Relaxed structures from a DFT study of interstitial O near the interface of monoclinic ZrO2(001) on amorphous SiO2

They can include metastable forms and reference structures, such as a clean host or a free molecule. Learned potentials proposed many of the starting structures, and made any amorphous part.

A periodic cell (O179Si39Zr50, charge +1, net moment 1 μB), relaxed in HSE06:
268
Lattice="11.5549 0 0 0.1303 11.6515 0 0 0 26.6745" pbc="T T T"
O 0.556 4.126 0.094
O 2.908 8.713 0.135
O 8.032 8.906 0.124
O 3.494 11.425 0.107
O 10.611 1.853 0.152
O 1.197 6.817 0.242
O 6.247 4.182 0.348
O 2.82 2.304 0.55
O 0.612 9.394 0.536
O 9.748 5.359 0.566
O 7.526 0.274 0.674
Zr 5.771 11.488 0.667
O 5.482 7.082 0.838
Zr 3.557 6.831 1.018
Zr 10.102 9.085 1.001
Zr 0.82 2.262 1.268
Zr 7.847 4.524 1.274
Zr 9.212 0.799 1.44
Zr 4.796 3.221 1.416
Zr 0.157 5.647 1.615
Zr 2.45 10.197 1.581
Zr 6.887 8.058 1.69
O 1.225 0.33 1.823
O 3.688 4.928 1.807
O 8.396 2.714 1.852
O 5.929 9.816 1.912
O 10.756 7.429 2.057
O 5.529 1.488 2.404
O 10.22 10.8 2.45
O 7.821 6.227 2.494
O 0.934 3.83 2.583
O 3.329 8.464 2.619
O 10.941 1.773 2.787
O 1.763 6.337 2.834
O 8.716 8.744 2.751
O 3.918 11.064 2.815
O 6.382 4.059 2.865
O 8.227 0.58 3.341
O 3.581 2.881 3.271
O 10.446 5.183 3.278
O 1.276 9.834 3.307
O 5.964 7.665 3.537
Zr 0.237 0.015 3.694
Zr 7.228 2.329 3.726
Zr 2.681 4.663 3.731
Zr 9.6 7.045 3.747
Zr 4.904 9.441 3.775
Zr 4.035 1.075 4.046
Zr 8.766 10.4 4.126
Zr 10.97 3.401 4.186
Zr 6.397 5.755 4.193
Zr 1.811 8.021 4.157
O 1.98 0.8 4.45
O 8.957 3.093 4.537
O 4.391 5.447 4.516
O 6.744 10.128 4.497
O 11.35 7.625 4.617
O 5.924 1.34 5.079
O 1.33 3.682 5.144
O 10.646 10.654 5.096
O 8.295 5.995 5.157
O 3.687 8.333 5.202
O 11.272 1.48 5.382
O 6.691 3.813 5.419
O 2.122 6.134 5.449
O 9.068 8.455 5.417
O 4.453 10.81 5.385
O 3.647 2.08 5.941
O 10.607 4.424 6.019
O 1.4 9.064 5.961
O 8.377 11.381 5.991
O 6.032 6.664 6.095
Zr 1.639 1.749 6.303
Zr 6.364 11.051 6.325
Zr 8.57 4.088 6.38
Zr 3.993 6.434 6.406
Zr 10.971 8.71 6.38
Zr 9.998 0.438 6.746
Zr 5.38 2.792 6.732
Zr 0.809 5.13 6.801
Zr 7.786 7.416 6.816
Zr 3.16 9.748 6.778
O 9.008 2.229 7.134
O 6.8 9.201 7.138
O 2.188 11.545 7.082
O 4.447 4.593 7.174
O 11.446 6.929 7.284
O 6.284 1.079 7.71
O 1.722 3.422 7.746
O 10.991 10.387 7.708
O 8.668 5.72 7.816
O 4.06 8.052 7.817
O 0.165 1.333 7.985
O 7.1 3.673 8.02
O 4.869 10.623 7.973
O 2.521 5.99 8.078
O 9.477 8.272 8.087
O 8.956 0.12 8.617
O 4.356 2.476 8.585
O 2.053 9.396 8.561
O 11.303 4.776 8.677
O 6.753 7.118 8.738
Zr 7.91 1.853 8.919
Zr 1.12 11.213 8.921
Zr 3.429 4.288 9.008
Zr 5.762 8.904 8.983
Zr 10.346 6.589 9.095
Zr 4.749 0.619 9.324
Zr 0.359 2.966 9.351
Zr 9.505 9.914 9.42
Zr 7.184 5.263 9.451
Zr 2.569 7.633 9.482
O 9.753 2.711 9.65
O 2.744 0.281 9.703
O 7.496 9.669 9.758
O 5.178 4.978 9.908
O 0.562 7.197 9.983
O 6.638 0.847 10.313
O 2.12 3.243 10.348
O 11.392 10.268 10.3
O 4.473 7.825 10.445
O 9.043 5.48 10.453
O 0.496 1.094 10.574
O 7.391 3.373 10.555
O 5.214 10.313 10.56
O 9.396 1.802 10.7
O 2.897 5.659 10.674
O 9.828 8.008 10.782
O 4.384 1.633 11.12
O 2.144 8.923 11.165
O 11.359 3.845 11.294
O 9.105 10.896 11.298
Zr 2.39 1.204 11.574
Zr 9.296 3.781 11.631
O 6.779 6.169 11.613
Zr 4.78 5.978 11.691
Zr 0.172 8.311 11.716
Zr 7.128 10.553 11.672
Zr 10.647 0.232 11.847
Zr 6.227 2.241 11.839
Zr 3.918 9.533 11.943
Zr 1.592 4.628 12.072
O 7.511 8.804 12.389
O 3.07 11.217 12.366
Zr 8.481 7.129 12.469
O 5.062 3.864 12.567
O 1.489 6.915 12.562
O 10.778 9.952 12.745
O 2.579 2.9 12.897
O 7.251 0.696 12.951
O 0.675 0.517 13.15
O 7.783 3.061 13.059
O 4.017 7.769 13.057
O 5.512 10.602 13.134
O 9.767 1.476 13.225
O 9.44 5.036 13.157
O 10.61 7.158 13.232
O 3.308 5.439 13.307
Si 4.038 3.098 13.599
Si 2.725 6.927 13.606
O 4.797 1.591 13.659
O 0.474 4.844 13.659
Si 8.29 1.69 13.792
Si 10.699 5.671 13.994
O 1.396 9.8 14.202
Si 5.036 0.042 14.281
O 8.177 7.051 14.442
Si 0.751 11.317 14.511
O 3.886 11.097 15.029
O 3.915 3.55 15.097
O 2.226 7.435 15.059
O 10.826 11.048 15.128
O 8.088 1.733 15.398
O 6.077 0.228 15.484
Si 1.526 8.817 15.529
O 10.544 5.462 15.588
O 1.483 0.331 15.709
O 8.999 9.188 15.735
Si 8.295 7.72 15.895
O 11.567 8.694 16.047
Si 10.405 9.84 16.141
Si 2.893 11.159 16.283
Si 6.804 1.371 16.356
O 6.83 7.875 16.531
O 5.891 2.698 16.593
Si 4.514 3.566 16.586
O 2.434 9.629 16.6
O 4.687 5.129 16.924
Si 10.361 5.885 17.141
O 9.114 6.904 17.052
O 3.386 0.26 17.545
O 3.376 2.913 17.517
O 0.156 6.613 17.65
O 10.355 10.435 17.619
O 4.605 7.715 17.725
O 7.156 0.73 17.791
Si 6.107 8.336 17.886
O 6.322 9.927 17.985
Si 4.186 6.177 18.057
O 10.128 4.699 18.259
O 2.608 6.074 18.282
Si 3.021 1.607 18.385
O 1.459 1.55 18.75
Si 7.035 11.125 18.811
Si 1.17 6.446 18.89
Si 10.104 10.689 19.186
O 6.671 7.721 19.285
O 4.976 5.709 19.381
O 8.496 10.75 19.425
O 10.723 0.404 19.59
O 3.98 1.659 19.662
Si 10.788 4.403 19.746
O 1.268 7.816 19.718
O 0.597 5.272 19.839
Si 0.349 1.447 19.93
O 11.169 2.869 20.018
O 10.796 9.498 20.042
O 5.977 11.446 19.987
Si 6.161 6.466 20.162
O 7.398 5.474 20.397
O 1.789 10.223 20.534
Si 0.691 9.021 20.596
Si 4.808 0.781 20.728
O 9.809 4.819 20.965
O 1.15 0.999 21.287
O 5.778 1.777 21.534
O 3.656 0.011 21.604
Si 8.354 5 21.608
O 5.515 6.873 21.599
Si 2.186 11.337 21.658
O 5.255 4.26 22.107
O 7.757 3.584 22.192
O 0.541 8.58 22.15
Si 6.246 3.022 22.426
Si 5.09 5.761 22.696
O 8.355 6.172 22.754
O 1.737 10.7 23.102
O 3.601 5.885 23.249
Si 0.773 9.428 23.505
O 6.066 2.467 23.947
O 6.075 5.91 23.971
Si 7.493 6.643 24.06
O 10.907 9.915 24.077
O 7.258 8.221 24.314
O 10.237 0.71 24.445
O 11.346 3.009 24.522
O 1.748 4.692 24.465
O 8.401 10.489 24.577
O 3.553 1.455 24.679
Si 3.256 5.192 24.676
O 1.372 8.495 24.683
O 10.836 5.539 24.856
Si 9.921 10.867 24.901
Si 4.838 2.442 24.975
O 4.193 3.912 25.04
Si 0.359 4.386 25.157
Si 11.206 1.631 25.306
O 8.261 6.073 25.375
Si 7.398 9.471 25.351
O 1.153 1.094 25.768
O 6.065 10.265 25.779
O 3.474 6.218 25.852
Si 9.797 6.255 25.861
Si 2.79 1.107 26.068
O 10.241 7.767 26.109
Si 1.41 8.299 26.28
O 5.275 1.845 26.439
O 10.058 10.857 26.524

A periodic cell (O179Si39Zr50), relaxed in HSE06:
268
Lattice="11.5549 0 0 0.1303 11.6515 0 0 0 26.6745" pbc="T T T"
O 10.603 1.851 0.149
O 0.543 4.128 0.095
O 2.892 8.717 0.134
O 8.018 8.907 0.125
O 3.486 11.428 0.106
O 1.182 6.816 0.243
O 6.234 4.19 0.35
O 2.804 2.307 0.547
O 0.595 9.393 0.536
O 9.732 5.359 0.563
O 7.512 0.276 0.665
Zr 5.755 11.492 0.682
O 5.462 7.089 0.832
Zr 3.54 6.833 1.024
Zr 10.085 9.086 1.006
Zr 0.806 2.261 1.274
Zr 7.833 4.523 1.281
Zr 9.196 0.8 1.44
Zr 4.785 3.225 1.428
Zr 0.141 5.646 1.624
Zr 2.436 10.196 1.585
Zr 6.869 8.056 1.696
O 1.212 0.331 1.818
O 8.383 2.713 1.847
O 3.672 4.93 1.803
O 5.916 9.818 1.911
O 10.737 7.427 2.052
O 5.511 1.481 2.401
O 10.2 10.797 2.438
O 7.801 6.225 2.495
O 0.918 3.827 2.586
O 3.312 8.461 2.615
O 8.699 8.74 2.749
O 10.924 1.769 2.785
O 1.747 6.334 2.834
O 3.904 11.062 2.814
O 6.365 4.052 2.867
O 8.207 0.578 3.331
O 3.568 2.882 3.271
O 10.429 5.182 3.276
O 1.261 9.835 3.302
O 5.944 7.663 3.533
Zr 0.221 0.016 3.698
Zr 7.213 2.327 3.737
Zr 2.662 4.664 3.743
Zr 9.582 7.045 3.755
Zr 4.887 9.44 3.783
Zr 4.016 1.074 4.055
Zr 8.744 10.399 4.125
Zr 10.954 3.399 4.197
Zr 6.38 5.753 4.204
Zr 1.794 8.021 4.165
O 1.962 0.799 4.447
O 8.941 3.09 4.532
O 4.373 5.444 4.514
O 6.721 10.124 4.495
O 11.333 7.625 4.609
O 5.906 1.343 5.076
O 1.316 3.684 5.147
O 10.623 10.661 5.076
O 8.28 5.996 5.156
O 3.67 8.336 5.199
O 11.259 1.483 5.379
O 6.676 3.813 5.421
O 2.106 6.134 5.449
O 9.052 8.456 5.415
O 4.436 10.814 5.385
O 3.628 2.077 5.94
O 10.589 4.418 6.018
O 1.379 9.063 5.954
O 8.352 11.383 5.972
O 6.012 6.66 6.09
Zr 1.62 1.746 6.317
Zr 6.343 11.045 6.338
Zr 8.551 4.083 6.395
Zr 3.972 6.427 6.419
Zr 10.95 8.704 6.391
Zr 9.973 0.434 6.74
Zr 5.364 2.787 6.745
Zr 0.791 5.124 6.821
Zr 7.77 7.41 6.83
Zr 3.138 9.746 6.787
O 8.987 2.228 7.127
O 6.781 9.198 7.135
O 2.171 11.548 7.079
O 4.429 4.588 7.175
O 11.428 6.921 7.277
O 6.259 1.072 7.709
O 10.964 10.389 7.673
O 1.702 3.404 7.753
O 8.643 5.708 7.815
O 4.032 8.045 7.809
O 0.137 1.327 7.99
O 7.076 3.662 8.022
O 4.844 10.615 7.974
O 2.501 5.973 8.079
O 9.458 8.259 8.084
O 8.907 0.105 8.576
O 4.333 2.473 8.585
O 2.03 9.396 8.551
O 11.291 4.763 8.679
O 6.724 7.105 8.725
Zr 7.897 1.846 8.933
Zr 1.096 11.216 8.93
Zr 3.407 4.283 9.022
Zr 5.725 8.893 8.989
Zr 10.343 6.592 9.122
Zr 4.715 0.617 9.344
Zr 0.337 2.949 9.376
Zr 9.459 9.92 9.417
Zr 7.165 5.257 9.46
Zr 2.523 7.636 9.501
O 9.728 2.734 9.638
O 2.721 0.278 9.711
O 7.455 9.626 9.76
O 5.153 4.972 9.907
O 0.549 7.18 9.967
O 11.346 10.247 10.226
O 6.613 0.844 10.311
O 2.103 3.239 10.359
O 4.461 7.813 10.441
O 9.027 5.469 10.452
O 0.482 1.049 10.595
O 7.363 3.371 10.558
O 5.188 10.308 10.561
O 9.378 1.789 10.668
O 2.875 5.661 10.689
O 9.795 7.989 10.791
O 4.365 1.636 11.13
O 2.141 8.911 11.155
O 9.042 10.924 11.241
O 11.352 3.844 11.297
Zr 2.342 1.2 11.611
Zr 9.287 3.753 11.615
O 6.762 6.168 11.598
Zr 4.762 5.983 11.695
Zr 7.115 10.536 11.668
Zr 6.212 2.224 11.846
Zr 0.125 8.348 11.779
Zr 10.681 0.039 11.902
Zr 3.898 9.524 11.948
Zr 1.581 4.637 12.091
O 7.521 8.8 12.415
O 3.081 11.217 12.361
Zr 8.47 7.115 12.464
O 5.072 3.866 12.581
O 1.478 6.939 12.631
O 11.124 9.943 12.732
O 2.581 2.916 12.903
O 7.214 0.669 12.961
O 7.815 3.01 13.041
O 4.033 7.754 13.054
O 5.498 10.584 13.15
O 0.751 0.59 13.194
O 9.76 1.341 13.223
O 9.421 5.003 13.154
O 3.304 5.438 13.321
O 10.566 7.135 13.255
Si 4.04 3.1 13.602
Si 2.738 6.932 13.639
O 4.8 1.593 13.669
O 0.453 4.834 13.669
Si 8.302 1.632 13.776
Si 10.667 5.646 13.995
Si 5.051 0.04 14.287
O 1.609 9.844 14.308
O 8.153 7.013 14.45
Si 0.831 11.308 14.508
O 3.912 3.545 15.106
O 2.328 7.443 15.122
O 10.905 11.028 15.141
O 3.92 11.129 15.081
O 8.106 1.73 15.388
O 6.109 0.226 15.481
O 10.516 5.419 15.593
Si 1.647 8.84 15.595
O 9.091 9.134 15.691
O 1.506 0.341 15.761
Si 8.321 7.706 15.883
O 0.116 8.692 16.073
Si 10.482 9.811 16.122
Si 6.825 1.377 16.344
Si 2.92 11.182 16.329
O 6.869 7.921 16.536
O 5.91 2.707 16.584
Si 4.535 3.577 16.581
O 2.515 9.646 16.711
O 4.709 5.144 16.908
Si 10.352 5.855 17.14
O 9.111 6.88 17.061
O 3.41 2.952 17.548
O 3.42 0.298 17.587
O 0.155 6.573 17.641
O 10.354 10.386 17.612
O 4.631 7.721 17.718
O 7.168 0.748 17.79
Si 6.127 8.353 17.886
Si 4.2 6.185 18.042
O 6.323 9.944 18.003
O 10.119 4.678 18.273
O 2.622 6.087 18.28
Si 3.043 1.646 18.407
O 1.477 1.601 18.763
Si 7.046 11.147 18.81
Si 1.171 6.429 18.88
Si 10.113 10.683 19.166
O 6.682 7.729 19.288
O 4.985 5.712 19.37
O 8.507 10.768 19.423
O 10.748 0.398 19.549
O 3.982 1.7 19.703
O 1.244 7.797 19.714
Si 10.788 4.393 19.755
O 0.609 5.249 19.831
Si 0.356 1.448 19.924
O 11.154 2.857 20.048
O 5.989 11.476 19.988
O 10.794 9.506 20.053
Si 6.165 6.471 20.157
O 7.399 5.477 20.4
O 1.798 10.2 20.533
Si 0.687 9.009 20.593
Si 4.812 0.793 20.74
O 9.813 4.827 20.974
O 1.149 0.978 21.279
O 3.66 0 21.598
O 5.782 1.771 21.57
Si 8.355 5.009 21.613
O 5.508 6.872 21.592
Si 2.19 11.321 21.651
O 5.252 4.261 22.107
O 0.538 8.57 22.149
O 7.756 3.595 22.202
Si 6.246 3.029 22.443
Si 5.082 5.763 22.691
O 8.349 6.186 22.753
O 1.738 10.689 23.096
O 3.593 5.888 23.244
Si 0.765 9.423 23.502
O 6.067 2.49 23.968
O 6.067 5.916 23.965
Si 7.483 6.653 24.06
O 10.898 9.921 24.062
O 7.241 8.228 24.315
O 10.228 0.712 24.442
O 11.341 3.009 24.522
O 1.734 4.702 24.464
O 8.391 10.488 24.573
O 3.549 1.463 24.681
Si 3.243 5.203 24.677
O 1.355 8.492 24.684
O 10.82 5.537 24.855
Si 9.911 10.867 24.897
Si 4.83 2.454 24.986
O 4.179 3.922 25.038
Si 0.348 4.388 25.161
Si 11.2 1.629 25.305
O 8.25 6.077 25.37
Si 7.384 9.479 25.356
O 1.146 1.087 25.756
O 3.459 6.232 25.847
O 6.052 10.275 25.78
Si 9.785 6.258 25.862
Si 2.78 1.109 26.068
O 10.228 7.769 26.103
Si 1.394 8.298 26.283
O 5.262 1.856 26.447
O 10.049 10.854 26.516

A periodic cell (O179Si39Zr50), relaxed in HSE06:
268
Lattice="11.5549 0 0 0.1303 11.6515 0 0 0 26.6745" pbc="T T T"
O 10.612 1.85 0.145
O 0.549 4.127 0.091
O 2.901 8.718 0.134
O 8.027 8.907 0.118
O 3.499 11.431 0.107
O 1.195 6.816 0.245
O 6.251 4.193 0.352
O 2.815 2.311 0.546
O 0.605 9.396 0.539
O 9.74 5.36 0.552
O 7.523 0.281 0.661
Zr 5.768 11.496 0.685
O 5.473 7.098 0.825
Zr 3.553 6.837 1.026
Zr 10.095 9.087 1.005
Zr 0.816 2.263 1.269
Zr 7.851 4.524 1.282
Zr 9.208 0.8 1.439
Zr 4.801 3.226 1.429
Zr 0.153 5.646 1.618
Zr 2.453 10.199 1.587
Zr 6.882 8.058 1.692
O 1.229 0.334 1.816
O 8.401 2.715 1.849
O 3.694 4.935 1.806
O 5.937 9.824 1.915
O 10.75 7.428 2.045
O 5.526 1.483 2.399
O 10.216 10.799 2.439
O 7.814 6.23 2.487
O 0.933 3.83 2.58
O 3.331 8.464 2.615
O 8.714 8.744 2.745
O 10.938 1.77 2.778
O 1.763 6.337 2.828
O 3.922 11.065 2.816
O 6.383 4.053 2.871
O 8.219 0.578 3.326
O 3.585 2.887 3.268
O 10.435 5.182 3.259
O 1.281 9.84 3.303
O 5.958 7.665 3.529
Zr 0.244 0.023 3.697
Zr 7.232 2.33 3.739
Zr 2.681 4.669 3.739
Zr 9.602 7.05 3.748
Zr 4.911 9.448 3.786
Zr 4.031 1.081 4.057
Zr 8.765 10.404 4.126
Zr 10.97 3.404 4.187
Zr 6.395 5.757 4.2
Zr 1.819 8.023 4.163
O 1.982 0.809 4.446
O 8.958 3.085 4.536
O 4.394 5.438 4.52
O 6.746 10.125 4.501
O 11.354 7.633 4.599
O 5.925 1.349 5.075
O 1.333 3.69 5.138
O 8.296 6.004 5.141
O 10.648 10.669 5.077
O 3.695 8.342 5.198
O 11.279 1.494 5.372
O 6.699 3.819 5.433
O 2.131 6.142 5.442
O 9.074 8.464 5.408
O 4.462 10.821 5.388
O 3.648 2.089 5.941
O 10.604 4.447 5.982
O 1.406 9.071 5.951
O 8.379 11.405 5.969
O 6.031 6.672 6.085
Zr 1.635 1.77 6.322
Zr 6.371 11.063 6.342
Zr 8.577 4.105 6.387
Zr 3.994 6.423 6.422
Zr 10.977 8.71 6.382
Zr 10.009 0.44 6.74
Zr 5.385 2.787 6.754
Zr 0.805 5.129 6.809
Zr 7.787 7.424 6.815
Zr 3.168 9.749 6.782
O 9.055 2.261 7.147
O 6.818 9.217 7.149
O 2.199 11.556 7.069
O 4.451 4.591 7.189
O 11.452 6.94 7.264
O 6.281 1.081 7.707
O 1.688 3.416 7.747
O 10.991 10.39 7.676
O 8.652 5.734 7.788
O 4.062 8.048 7.807
O 0.151 1.321 7.972
O 7.123 3.669 8.041
O 4.877 10.618 7.979
O 2.517 5.977 8.075
O 9.474 8.273 8.078
O 8.938 0.115 8.578
O 4.348 2.474 8.586
O 11.265 4.779 8.616
O 2.064 9.405 8.55
O 6.736 7.114 8.72
Zr 8.021 1.921 8.95
Zr 1.15 11.242 8.903
Zr 3.386 4.264 9.022
Zr 5.752 8.904 8.993
Zr 10.355 6.595 9.107
Zr 4.794 0.627 9.332
Zr 0.204 2.97 9.391
Zr 9.48 9.933 9.388
Zr 7.174 5.28 9.455
Zr 2.548 7.638 9.488
O 2.788 0.28 9.682
O 9.751 2.572 9.829
O 7.495 9.627 9.781
O 5.173 4.947 9.922
O 0.576 7.173 9.95
O 11.384 10.229 10.224
O 6.698 0.873 10.327
O 2.065 3.225 10.345
O 9.022 5.492 10.408
O 4.483 7.827 10.438
O 0.535 1.003 10.563
O 7.426 3.351 10.596
O 5.24 10.323 10.573
O 2.902 5.656 10.681
O 9.824 7.978 10.791
O 4.412 1.646 11.12
O 11.373 4.056 11.212
O 2.161 8.895 11.162
O 9.085 11.016 11.206
Zr 2.385 1.219 11.555
Zr 9.313 3.744 11.584
O 6.779 6.195 11.594
Zr 4.782 5.975 11.691
Zr 7.163 10.553 11.677
Zr 0.153 8.281 11.776
Zr 10.924 11.544 11.829
Zr 6.236 2.229 11.861
Zr 3.913 9.534 11.938
Zr 1.59 4.641 12.065
O 9.96 1.82 12.31
O 3.083 11.227 12.337
O 7.61 8.842 12.431
Zr 8.501 7.111 12.461
O 5.089 3.872 12.589
O 1.507 6.904 12.633
O 11.125 9.849 12.757
O 2.6 2.908 12.876
O 7.288 0.699 13.018
O 7.775 3.07 13.12
O 9.442 5.001 13.134
O 4.043 7.773 13.057
O 5.53 10.62 13.148
O 0.711 0.551 13.203
O 3.35 5.439 13.329
O 10.596 7.108 13.263
Si 4.043 3.111 13.6
Si 2.768 6.926 13.645
O 9.792 1.458 13.693
O 4.834 1.61 13.671
O 0.48 4.793 13.675
Si 8.179 1.738 13.935
Si 10.694 5.61 13.988
Si 5.048 0.054 14.292
O 1.604 9.839 14.326
O 8.139 7 14.436
Si 0.81 11.292 14.528
O 3.891 11.156 15.049
O 3.863 3.508 15.114
O 2.339 7.439 15.123
O 10.888 10.993 15.161
O 6.076 0.229 15.52
O 7.996 1.816 15.532
O 10.52 5.391 15.585
Si 1.661 8.834 15.608
O 9.105 9.085 15.706
O 1.48 0.334 15.778
Si 8.305 7.674 15.878
O 0.141 8.687 16.117
Si 10.482 9.778 16.152
Si 2.915 11.189 16.317
Si 6.713 1.378 16.449
O 6.854 7.923 16.524
Si 4.425 3.573 16.61
O 5.779 2.68 16.69
O 2.545 9.647 16.709
O 4.629 5.141 16.901
O 9.067 6.817 17.05
Si 10.328 5.817 17.131
O 3.426 0.322 17.56
O 3.281 2.975 17.574
O 10.319 10.359 17.637
O 0.11 6.561 17.652
O 4.609 7.713 17.71
O 7.085 0.74 17.875
Si 6.107 8.336 17.877
Si 4.16 6.187 18.046
O 6.283 9.928 18.018
O 10.106 4.636 18.26
O 2.584 6.104 18.29
Si 2.997 1.632 18.415
O 1.44 1.517 18.786
Si 1.13 6.425 18.887
Si 6.992 11.111 18.863
Si 10.069 10.657 19.191
O 6.67 7.704 19.272
O 4.958 5.702 19.361
O 8.463 10.732 19.449
O 10.688 0.38 19.575
O 3.963 1.684 19.692
Si 10.769 4.37 19.747
O 1.201 7.791 19.722
O 0.585 5.232 19.831
Si 0.311 1.415 19.943
O 11.137 2.838 20.047
O 5.936 11.42 20.044
Si 6.146 6.453 20.145
O 10.754 9.489 20.084
O 7.377 5.455 20.387
O 1.761 10.194 20.548
Si 0.653 8.999 20.611
Si 4.773 0.784 20.754
O 9.793 4.814 20.961
O 1.092 0.963 21.31
O 3.612 0.015 21.617
O 5.754 1.772 21.561
Si 8.337 4.998 21.601
O 5.498 6.866 21.58
Si 2.15 11.315 21.669
O 5.244 4.261 22.111
O 7.745 3.583 22.192
O 0.521 8.552 22.165
Si 6.234 3.023 22.437
Si 5.079 5.766 22.691
O 8.337 6.183 22.733
O 1.716 10.676 23.114
O 3.592 5.893 23.247
Si 0.75 9.407 23.516
O 6.069 2.48 23.961
O 6.067 5.927 23.96
Si 7.487 6.659 24.048
O 10.883 9.902 24.074
O 7.251 8.235 24.305
O 10.243 0.705 24.437
O 11.347 3.007 24.517
O 1.743 4.694 24.463
O 8.387 10.502 24.576
O 3.556 1.463 24.681
Si 3.249 5.202 24.678
O 1.355 8.481 24.691
O 10.832 5.539 24.848
Si 9.91 10.868 24.9
Si 4.837 2.453 24.985
O 4.191 3.924 25.033
Si 0.354 4.386 25.156
Si 11.21 1.627 25.303
O 8.263 6.082 25.352
Si 7.387 9.481 25.354
O 1.157 1.089 25.757
O 6.055 10.272 25.784
O 3.466 6.229 25.851
Si 9.795 6.261 25.852
Si 2.791 1.111 26.07
O 10.24 7.77 26.101
Si 1.402 8.298 26.29
O 5.272 1.859 26.446
O 10.053 10.857 26.518
